First-principles data

Compound & Space group & Case & Theory & Remark & Result \\
\hline
amorphous InGaZnO4 (cooled at 270 K/ps) & - & Zn atom (bonded to 4 O; 3.80 Å from the defect) at interstitial H (charge -1; as H on metal; nearest metals In at 1.8 Å, Zn at 2.1 Å, In at 2.8 Å, Ga at 3.1 Å and Zn at 3.3 Å) & r²SCAN & not checked against measurements; a learned potential made the glass; usually not the lowest form at this charge; includes a lasting rearrangement of the glass; without the cell's charged background, about 0.2 eV higher per unit of positive charge; with the core hole its sign may differ & initial-state Zn 1s binding-energy shift (relative to its element's mean in the defect-free film) -0.27 eV; initial-state Zn 1s binding-energy shift (relative to the same atom without the defect) -0.05 eV \\
amorphous silicon oxycarbide with 9% C and no H (modelled as Si42C10O64) & - & reaction Si-C + NH3 → Si-NH2 + H-C of one molecule with one Si-C bond, at one 2.05 Å bond picked for a low transition state, with the attacked Si bonded to 2 O and 2 C, and the leaving C to 4 Si at angles of 100°, 101° and 113° to the bond, with the molecule beside it, before it reacts & r2SCAN+rVV10 & the glass is a bond-switching model & Bader charge of the attacked Si 2.94 e; Bader charge of the leaving C -2.63 e; Bader charge of the molecule's N -1.36 e; Bader charge of the transferred H 0.47 e \\
Rh & No. 225 & free-standing 1.75 nm thick (110) film, 13-atomic-layer-thick film & r²SCAN & this method missed its lab check on elements' work functions; magnetic here, unlike the bulk, perhaps spuriously & work function 4.60 eV \\
α-Al$_{2}$O$_{3}$ & No. 167 & cerium replacing aluminum & HSE & a charge may not be stable; the carriers may be the host's own; not checked against measurements & highest stable charge 2 e \\
the gas-phase dissociative electron attachment e⁻ + ReO3Cl → ReO3⁻ + Cl & - & - & r2SCAN-D4//ωB97X-D3(BJ) & not checked against measurements & thermochemical threshold energy at 0 K 1.15 eV \\
elementary step CHCHCHC* + * → CCHCHC* + H* on Ru(0001) & - & - & harmonic transition-state theory on RPBE//rev-vdW-DF2 & - & log10 of the forward rate constant in s⁻¹ (200 °C) 10.7; log10 of the forward rate constant in s⁻¹ (300 °C) 11.2; log10 of the forward rate constant in s⁻¹ (400 °C) 11.5; log10 of the backward rate constant in s⁻¹ (300 °C, per site at unit coverages) 8.4 \\
monoclinic HfO$_{2}$, space group P21/c, with Si substituted on 6.25% of the cation sublattice & - & lattice-matched to the polar phase's (111) plane under -1% biaxial strain, own minimum-energy orientation, cation disorder from a single Hf$_{30}$Si$_{2}$O$_{64}$ SQS & GGA-PBEsol & not checked against measurements; the monoclinic phase is strongly distorted & mean static permittivity (at fixed strain) 22.5; static permittivity normal to the film (at fixed strain, with its long axis at about 55° to the film's normal, its twofold axis at about 55° to the film's normal and the normal within its acute angle) 20.3; mean optical permittivity 4.87; lowest principal static permittivity (at fixed strain) 15.9; middle principal static permittivity (at fixed strain) 22.0; highest principal static permittivity (at fixed strain) 29.5 \\
bare CoSi2(111), ending in a Si-Co-Si trilayer & - & surface Si atom (bonded to 3 Co and 3 Si, and to C of the adsorbate; level with the adsorbate-free surface's top heavy atom) beside reacted GaEt3 (split into C4H10Ga (on Co and Si) and C2H5 (on Si)), coverage 0.91 per nm² & r2SCAN ΔSCF on r2SCAN+rVV10 geometries & its lab check passed, but had no case like this; other products may be lower & core-level Si 2p3/2 binding energy (from the Fermi level, calibrated to one measured line) 98.90 eV; core-level Si 2p3/2 binding-energy shift (relative to the substrate's own line) -0.49 eV; initial-state part of the Si 2p3/2 shift (relative to the substrate's own line) -0.49 eV; final-state (screening) part of the Si 2p3/2 shift (relative to the substrate's own line) 0.00 eV \\
Y:ZrO$_{2}$ in the antipolar Pbca phase, 6.25 cation% Y, with compensating V_O on 1.56% of O sites & - & lattice-matched to the polar phase's (001) plane under -1% biaxial strain, own minimum-energy orientation, cation disorder from a single Zr$_{30}$Y$_{2}$O$_{63}$ SQS & r2SCAN+rVV10 & not checked against measurements & energy relative to the polar Pca21 film -13.6 meV per formula unit \\
wurtzite AlN & P63mc & P on Al's site, charge +2, no free-carrier scattering, 1e20 defects/cm³, averaged over directions & r2SCAN + T-matrix and Boltzmann transport & this method missed its lab check on dopants that give free carriers; the defect's scattering is probably a little low & reduction of the lattice thermal conductivity at 300 K 24 %; added thermal resistivity at 300 K 0.93 m K/kW \\
In-Ga-Zn oxide (amorphous, 5:1:3 metal atomic ratio) & - & Zn atom (bonded to 4 O; 3.91 Å from the defect) at an O vacancy (charge 0; the missing O was bonded to 4 In; nearest metals In at 1.7 Å, In at 1.9 Å, In at 2.1 Å, In at 2.6 Å and Zn at 3.2 Å) & HSE06 on r2SCAN geometries & such values missed their lab check; a learned potential made the glass; it may ionize in a larger cell & quadrupole coupling C_Q of ⁶⁷Zn 17.1 MHz \\
wz-AlN with a cation-site B concentration of 16.7% & - & (0001) film, -1% biaxial strain, one Al$_{40}$B$_{8}$N$_{48}$ SQS & GGA-PBEsol & not checked against measurements & longitudinal sound speed along c at open circuit 11.09 km/s \\
the aqueous cleavage of the Ge-O bond of GeCl(OH)2-OGeH3 (a cluster model of GeO2) by water & - & 3 further explicit waters, in pure water, associative path & ωB97M-V/SMD//B3LYP-D4 & this method missed its lab check & Gibbs energy barrier at 25 °C (largest rise from the reactants or any minimum reached first) 28.2 kJ/mol; log10 of the Eyring rate per bond in s⁻¹ (25 °C, in pure water) 7.8 \\
extra magnesium atom in amorphous SiO$_{2}$ with an OH content of one group per six Si atoms & - & charge state +2, averaged over cells & PBEsol on r2SCAN geometries & not checked against measurements; the glass is a bond-switching model; a lower path may be missing & barrier to migrate 10 Å from its lowest site 1.71 eV \\
CaAu$_{5}$ & No. 216 & cell and coordinates from the r²SCAN meta-GGA & HSE06 + Boltzmann transport with a constant mean free path & the same calculation in r2SCAN missed its lab check & ordinary weak-field Hall coefficient at 295 K (negative if electron-like) -1.25 ×10⁻¹⁰ m³/C \\
In-Ga-Zn oxide (amorphous, 2:1:2 metal atomic ratio) & - & O atom (bonded to 2 In, 1 Ga and 1 Zn at 1.88 to 2.37 Å), quenched structure 4, no defects & HSE06 on r2SCAN geometries & such values missed their lab check; a learned potential made the glass & quadrupole coupling C_Q of ¹⁷O 2.42 MHz \\
4H-SiC & P63mc & vacancy of C next to a vacancy of Si, 4H polytype, charge -3, spin 1/2, on the hexagonal site of C and the quasi-cubic site of Si, about Cs symmetry, nucleus: Si with 4 C at 1.87 to 1.90 Å, 6.2 Å from the atom with the most spin, mean of 2 alike & PBEsol on HSE06 geometries & - & net spin on the atom (in its Voronoi cell) 0.011 electrons \\
In atom dissolved interstitially in amorphous SiO$_{2}$ & - & charge state +1, averaged over cells & r2SCAN+rVV10 on r2SCAN geometries & the same calculation in r2SCAN missed its lab check; a learned potential made the glass & barrier to migrate 10 Å from its lowest site 0.86 eV \\
ferroelectric t-PbTiO$_{3}$(001) (P4mm) between (001)-oriented vanadium plates with no voltage across them & - & 17 cation planes thick, ending in TiO2, bcc V strained to fit the film, abrupt single-domain model, planes counted from the interface that the polarization points away from & r2SCAN+rVV10 & not checked against measurements; the electrode is strained by up to 7.9% & density of states at the Fermi level in cation plane 1 0.39 per eV per cation; density of states at the Fermi level in cation plane 2 0.0064 per eV per cation; density of states at the Fermi level in cation plane 3 0.20 per eV per cation; density of states at the Fermi level in cation plane 4 0.0019 per eV per cation; density of states at the Fermi level in cation plane 5 0.15 per eV per cation; density of states at the Fermi level in cation plane 6 0.0019 per eV per cation \\
gas-phase dissociative ionization e⁻ + Hdmae → dmae + H⁺ + 2 e⁻ & - & parent molecule: 2-dimethylaminoethanol, dmae: 2-dimethylaminoethoxyl radical & r2SCAN-D4//ωB97X-D3(BJ) & - & thermochemical threshold energy at 0 K 17.61 eV \\
bare wurtzite ZnO(10-10) & - & Hf atom (in C6H18HfN3; bonded to 3 N, and to 2 O of the surface) of the adsorbed product of the step Hf(NMe2)4 → Hf(NMe2)3* + NMe2*, coverage 0.75 per nm² & PBEsol ΔSCF on r2SCAN+rVV10 geometries & its lab check passed, but had no case like this; its calibration, in a metal, may not carry over; the product may have lower forms; less sure for a transition metal in a compound & core-level Hf 4f7/2 binding energy (from the vacuum level of the adsorbate-free surface, calibrated to one measured line) 20.91 eV \\
pristine (100) surface of TiN & - & reaction MoO2Cl2 → MoO2Cl* + Cl* at a full inhibitor layer of 1,3-dimethylimidazol-2-ylidene (bound by IMe → C5H7N2* + ½ H2; 3.4 per nm²), less one molecule per cell,, supercell area 1.78 nm², p$_{gas}$ = 10 Pa & transition-state theory on rev-vdW-DF2//r2SCAN+rVV10 & not checked against measurements; its electronic state is in doubt; with estimated vibrations & Arrhenius activation energy of the reaction from the adsorbed state (400 °C) 1.07 eV; log10 of the rate constant of the reaction from the adsorbed state in s⁻¹ (400 °C) 5.2; log10 of the reverse rate constant in s⁻¹ (400 °C) 10.3; log10 of the forward rate per site in s⁻¹, ignoring the reverse reaction (400 °C) 4.1 \\
amorphous In-Ga-Zn oxide (In:Ga:Zn = 2:1:1) & - & Zn atom (bonded to 4 O; 3.01 Å from the defect) at an O vacancy holding one H (charge +1; as H on metal; the missing O was bonded to 1 Ga and 2 Zn; nearest metals Ga at 1.9 Å, Zn at 2.0 Å, Zn at 2.8 Å, Zn at 3.0 Å and Zn at 3.3 Å) & r²SCAN & not checked against measurements; a learned potential made the glass; without the cell's charged background, about 0.2 eV higher per unit of positive charge; with the core hole its sign may differ & initial-state Zn 1s binding-energy shift (relative to its element's mean in the defect-free film) -0.06 eV; initial-state Zn 1s binding-energy shift (relative to the same atom without the defect) 0.25 eV \\
pair of neutral Mn and Hg atoms in vacuum & - & lowest-energy electronic solution found, interaction potential in units of the bare nucleus–nucleus Coulomb energy & scalar-relativistic r2SCAN & not checked against measurements & screening function (0.7 Å apart) 0.0185; screening function (0.8 Å apart) 0.0123; screening function (0.9 Å apart) 0.00847; screening function (1 Å apart) 0.00596; screening function (1.1 Å apart) 0.00428; screening function (1.2 Å apart) 0.00314 \\
reconstructed hydroxylated (0001) surface of hexagonal La$_{2}$O$_{3}$ with 10.0 of its OH groups per nm² replaced by fluorine & - & 1.20 nm² surface cell & rev-vdW-DF2//r2SCAN+rVV10 & a rebuilt layer, which a real surface needn't reach & shift of the vacuum level from the unmodified surface (against the potential deep in the slab) 1.43 eV \\
AuAl$_{2}$ & No. 225 & cubic fluorite phase, [110] tensile loading, zero lateral and shear stresses & GGA-PBEsol & - & true tensile stress (at 1% tensile strain) 1.17 GPa; true tensile stress (at 2.5% tensile strain) 3.19 GPa; true tensile stress (at 5% tensile strain) 6.69 GPa; true tensile stress (at 7.5% tensile strain) 10.0 GPa; true tensile stress (at 10% tensile strain) 12.6 GPa; true tensile stress (at 12.5% tensile strain) 13.9 GPa \\
molecule of O$_{2}$ occupying an interstice in an amorphous oxide of In and Ga in the atomic ratio 2:1 & - & at the edge of a void, where it stays an S = 1 O$_{2}$ molecule at net charge 0, neither O attached to a metal, electron chemical potential at the CBM, O$_{2}$ gas reservoir & r²SCAN & a learned potential made the glass; not checked against measurements, and a related check on crystals missed; without dispersion; one site in one model & formation energy (charge 0) 0.60 eV; formation energy (charge -1) 0.38 eV \\
first intermediate in the aqueous cleavage of the Si-Ge bond of Si(OSiH3)2(GeH3)-GeH3 (a cluster model of SiGe under its native oxide) by OH⁻ & - & 3 further explicit waters, etchant at 1 mol/L, associative path; at this point: adduct & B3LYP-D4/C-PCM & - & Si-Ge distance (bond to the leaving group) 2.591 Å \\
gaseous ZnMe2(PH3)⁺ & - & doublet, cation of: dimethyl(phosphine)zinc & ωB97X-D3(BJ) & - & Hirshfeld charge on the Zn atom 0.50 e; least positive Hirshfeld charge on one methyl ligand -0.07 e; most positive Hirshfeld charge on one methyl ligand 0.15 e; Hirshfeld charge on the phosphine ligand 0.43 e; Hirshfeld spin population on the Zn atom 0.13; lowest Hirshfeld spin population on one methyl ligand 0.18 \\
diamond cubic Si & - & aluminum-vacancy complex, charge -2, spin 1/2, about C2h symmetry, nucleus: Si with 3 Si at 2.35 to 2.41 Å and 1 Al at 2.74 Å, with the most spin, mean of 4 alike & PBEsol on HSE06 geometries & the isotropic part lacks core polarization & isotropic ²⁹Si hyperfine coupling a -117 MHz; axial ²⁹Si hyperfine coupling b (A∥ = a + 2b) -11.3 MHz \\
Co(CH$_{2}$CHCH$_{2}$)* + O* → Co(CH$_{2}$CHCH)* + OH* step on the (0001) surface of Co & - & - & optB88-vdW//rev-vdW-DF2 & the same calculation in rev-vdW-DF2 missed its lab check & activation barrier from the separately adsorbed reactants 1.20 eV \\
OH-terminated amorphous SiO$_{2}$ (4.1 OH nm⁻²) & - & inhibitor layer of pinacolborane (bound by HBpin + H* → BC6H12O2* + H2), A = 1.45 nm², θ = 0.7 molecules nm⁻² & r2SCAN+rVV10 & one patch of a glass that a learned potential made; sensitive to the site; the slab has a lower form; this layer may not form & fraction of the surface covered by the molecules' van der Waals spheres 0.26; diameter of the widest opening 9.6 Å; mean height of the molecules' top atoms above the surface 3.1 Å \\